Task: estimate the HSE06 result for the Cu self-interstitial in tetragonal Cu₂HgO₄ (space group #88) (remark: further charges may be stable).
Answer: E(2+/1+) - E_VBM 0.95 eV and E_CBM - E(2+/1+) 0.66 eV

Task: estimate the DD-RSH-CAM result for F substituting for O in orthorhombic Te₂SeO₇ (space group #31) (Wyckoff position 2a (0, 0.1, 0.13)).
Answer: E(1+/1−) - E_VBM 2.50 eV and E_CBM - E(1+/1−) 3.36 eV

Q: What does HSE06 give for Mg substituting for Cu in orthorhombic Cu₂CdSiTe₂Se₂ (space group #42)?
A: The E(1+/0) - E_VBM is 1.17 eV and the E_CBM - E(1+/0) is 0.01 eV.

Q: What does HSE06 give for the O self-interstitial in triclinic ordered Hf₀.₇₅Ti₀.₂₅O₂ (space group #2)?
A: The E(2+/1+) - E_VBM is 0.99 eV, the E_CBM - E(2+/1+) is 3.68 eV, the E(1+/0) - E_VBM is 1.11 eV, the E_CBM - E(1+/0) is 3.55 eV, the E(0/2−) - E_VBM is 2.39 eV and the E_CBM - E(0/2−) is 2.28 eV.